Crystal	Symmetry	System	Theory	Remark	ΔE$_{sub}$ [eV]
ordered InAs$_{0.5}$Sb$_{0.5}$	P$\bar{4}$m2, No. 115	Sn$_{As}$, 1 of 8 replaced	r2SCAN	doubtful	1.13
ordered Mg$_{0.8}$Zn$_{0.2}$O	C2/m, No. 12	As$_{O}$ (next to 5 Mg and 1 Zn), 1 of 15 replaced	PBE	doubtful: it includes the strain energy of another functional's geometry	8.83
Nb2AsP	Imm2	S substituting for As, 1 in 9	optB88-vdW	doubtful: it includes the strain energy of another functional's geometry	-1.27
Na9 P1 Sb2	C2/m, No. 12	Ge$_{Sb}$, 1 of 4 replaced	SevenNet-l3i5 (machine-learned potential)	-	1.60